With r2SCAN with a full core hole, we obtain for an O atom (neighbours Zn at 1.98 Å (which has 4 O), Zn at 2.05 Å (4 O), Zn at 2.05 Å (4 O), In at 2.22 Å (5 O); 2.46 Å from the defect) at an O vacancy (charge +2; the missing O was bonded to 1 In and 3 Zn; nearest metals Zn at 2.2 Å, In at 2.3 Å, Zn at 2.3 Å, Zn at 2.5 Å and Zn at 3.3 Å) in amorphous InZnO_x (In/Zn = 1/5) (broadened by 1 eV, energy scale aligned to the experimental peak of ZnO) (remark: such values missed their lab check; a learned potential made the glass) an O K-edge XANES onset energy at σ = 0.25 Mb of 531.84 eV, a center of mass of the O K-edge XAS spectrum between 528 and 548 eV of 538.19 eV and an O K-edge XAS peak position (only peak) of 535.3 eV.
Calculations on the complex formed by a Ca-on-Hf substitution and a vacant O site in monoclinic hafnium dioxide (3-coordinate O site, mean O–Hf bond length 2.08 Å, spin-only moments 0 μB (charge 0) and 1 μB (charge -1), charge -1 in a higher-lying local minimum) with HSE06 + one-dimensional multiphonon theory (remark: such values missed their lab check badly, and real capture can be far faster) yield a σn (direct multiphonon, 300 K, q = 0) of 1e-14 cm², a σn (direct multiphonon, 150 K, q = 0) of 1.7e-14 cm², a σn (direct multiphonon, 450 K, q = 0) of 7.3e-15 cm², a direct multiphonon electron capture coefficient at room temperature for the defect in charge state 0 of 9.7e-08 cm³/s and an apparent activation energy for thermally activated electron capture, from σn(T) near 300 K, capture at charge 0 of -0.02 eV.
Calculations on interstitial hydrogen in amorphous indium silicon oxide (In:Si = 5:1) with HSE06 (relaxed in HSE06) (remark: a learned potential made the glass; not checked against measurements; some of its traps are shallow in r2SCAN, and may ionise in a larger cell) yield a site-to-site standard deviation of the energy difference between the OH configuration with two adjacent trapped electrons and the hydride configuration (q = -1) of 0.40 eV.
Calculations on Al on Hf's site next to Ga on Hf's site in HfZrO4 in Pc (polar orthorhombic phase, Hf and Zr in alternate (001) planes, charge -1, spin 1/2, about C1 symmetry, nucleus: O with 1 Ga at 1.90 Å, 1 Zr at 2.16 Å and 1 Hf at 2.22 Å, 2.91 Å from the atom with the most spin) with r2SCAN on HSE06 geometries (remark: this charge is never the stable one; in a test radical the isotropic part was over 25% off the all-electron value) yield a ¹⁷O A_iso of -6.37 MHz and a ¹⁷O dipolar hyperfine coupling T (A∥ = a_iso + 2T) of -5.25 MHz.
Calculations on CH2CH2I adsorbed on Rh(111) precovered with 5.0 I per nm² (1.01 nm² cell) with rev-vdW-DF2 (remark: an adsorbed state may be short-lived) yield an adsorbate net charge from Bader charge analysis of -0.03 e, an adsorption-induced work function change of -0.25 eV and a highest harmonic vibrational frequency of the adsorbate of 3052 cm⁻¹.
With PBEsol on HSE06 geometries, we obtain for Rh on Sn's site in rutile SnO2 in P42/mnm (charge +1, spin 1, about D2h symmetry, nucleus: Sn with 6 O at 2.05 to 2.13 Å, 3.73 Å from the atom with the most spin, mean of 4 alike) (remark: the isotropic part lacks core polarization) a Fermi contact term of the ¹¹⁹Sn hyperfine interaction of 18.7 MHz and an axial component b of the tin-119 hyperfine tensor (A∥ = A_iso + 2b) of 0.41 MHz.
With r2SCAN+rVV10, we obtain for a surface Si atom (bonded to 4 Ni and Si, and to I of the adsorbate; level with the adsorbate-free surface's top heavy atom) beside intact adsorbed SiI4 on bare NiSi (010) substrate (Pnma axes, b < a, c) (adsorbed at an areal density of 0.89/nm²) (remark: the thin slab distorts; the surface is metastable, as it has a lower form; partly dissociated, with a bond stretched by over 18%; at best metastable, as a reacted form is lower) a Si-Ni bond length (min) of 2.25 Å, a length of the longest silicon–nickel bond of 2.42 Å, a Si-Si bond distance of 2.43 Å and a surface–adsorbate Si–I bond length of 2.72 Å.
Calculations on the V_N–I complex in dititanium nitride (Ti2N) in P4_2/mnm with r2SCAN+rVV10 on rescaled r2SCAN geometries (remark: not checked against measurements; the lowest interstitial has a host atom off its site, which may take a high barrier to reach; in the undisturbed crystal it would dissolve less, bind to vacancies more strongly and perhaps move faster; the small cell strains the interstitial, raising its energy) yield a log₁₀ cv for 50% I trapping at 100 °C (cv in vacancies per host atom) of -16.8, a log₁₀ cv for 50% I trapping at 400 °C (cv in vacancies per host atom) of -9.5 and a log₁₀ cv for 50% I trapping at 800 °C (cv in vacancies per host atom) of -6.1.
With r2SCAN+rVV10, we obtain for the band of the bend of NH bonded to Mo and N (mixed with the rock of NH2 bonded to N; the higher in wavenumber of 2 such; one mode per cell) at the reacting site after the step O-MoCl4* + N2H4 → O-MoCl3(NHNH2)* + HCl (earlier: MoCl5 binds at O-H and loses Cl as HCl) on α-cristobalite SiO2(101) with 4.9 single silanols per nm² (1.6 nm² cell) (remark: not checked against measurements; the product may have lower forms) an IIR per cell (E ⊥ surface) of 0.0 km/mol.
Calculations on an In atom (bonded to 4 O at 2.01 to 2.10 Å) in amorphous mixed oxide of indium, gallium and zinc in the atomic proportions 4:1:1 (quenched structure 7, no defects) with HSE06 on r2SCAN geometries (remark: such values missed their lab check, which had only other elements; a learned potential made the glass) yield a C_Q (e²qQ/h) of ¹¹⁵In of 220 MHz.
With DD-PBE0 on HSE06 geometries, we obtain for the complex formed by an Al-on-B substitution and an O-on-N substitution in h-boron nitride in P6_3/mmc (at the measured lattice, charge 0, spin 1/2, about Cs symmetry, nucleus: B with 3 N at 1.47 to 1.51 Å, with the most spin) an isotropic ¹¹B hyperfine coupling constant of 24.5 MHz, an A_dip(¹¹B) (A∥ = A_iso + 2A_dip) of 17.8 MHz, an e²qQ/h for ¹¹B of 1.74 MHz and an atomic spin population (Voronoi partitioning) of 0.289 electrons.
With rev-vdW-DF2, we obtain for OOH adsorbed on Ir(111) precovered with 7.8 CO per nm² (1.03 nm² cell) (remark: the layer rearranges into a higher form than its reference, and a lower one may exist; an adsorbed state may be short-lived) an adsorbate net charge from Bader charge analysis of -0.46 e, an adsorption-induced work function change of -0.25 eV and a highest harmonic vibrational frequency of the adsorbate of 3562 cm⁻¹.